Computed values

Calculations on the 13 O atoms (those within 4 Å of the defect) at an O vacancy (charge 0; the missing O was bonded to 3 In and 1 Ga; nearest metals In at 1.5 Å, Ga at 1.8 Å, In at 2.6 Å, In at 2.7 Å and Ga at 3.2 Å) in low-density amorphous InGaZnO₄ (5.53 g/cm³) with r²SCAN (remark: not checked against measurements; a learned potential made the glass; includes a lasting rearrangement of the glass) yield a mean initial-state O 1s core-level shift (CLS) in binding energy vs. the same atoms without the defect of 0.04 eV.